Formula  Symmetry  System  Theory  Remark  Result  lab value
intermetallic MnPd2Co3  C2/m, monoclinic  -  hybrid DFT (HSE06)  -  lowest optical-branch frequency at the BZ center (negative for an imaginary mode) 107.1 cm⁻¹  -
intermetallic LaAg2Al2  I4/mmm, tetragonal  -  PET-MAD-S 1.6 (machine-learned potential)  doubtful: it relaxed to a cell whose proportions differ from the given one's by over 8%  lowest optical-branch frequency at the BZ center (negative for an imaginary mode) 84.09 cm⁻¹  -
As1 C2 Se1 Zr4  P-6m2, hexagonal  -  MACE-MPA-0 (machine-learned potential)  -  lowest optical-branch frequency at the BZ center (negative for an imaginary mode) 80.07 cm⁻¹  -
cubic Laves phase ZrCo2  -  (001)-plane biaxial strain: +0.5%  DFT-PBEsol  -  lowest optical-branch frequency at the BZ center (negative for an imaginary mode) 104.9 cm⁻¹  -
BeCu2GeSe4  Ama2  -  MACE-MPA-0 (machine-learned potential)  -  lowest optical-branch frequency at the BZ center (negative for an imaginary mode) 47.00 cm⁻¹  -
InPO4 (indium phosphate)  P6222, hexagonal  -  DFT-PBEsol  -  lowest optical-branch frequency at the BZ center (negative for an imaginary mode) -99.56 cm⁻¹; average high-frequency dielectric constant 2.461; mean long-wavelength refractive index 1.569; birefringence (ne − no) 0.029  InPO4 (orthorhombic, Cmcm): refractive index = 1.618 (middle principal value)
Hf3Sn2  P4/mbm  -  SevenNet-l3i5 (machine-learned potential)  -  lowest optical-branch frequency at the BZ center (negative for an imaginary mode) 39.21 cm⁻¹  -
Ba1 Cl6 Te1  C2, monoclinic  -  DFT (r2SCAN)  -  lowest optical-branch frequency at the BZ center (negative for an imaginary mode) 12.71 cm⁻¹  -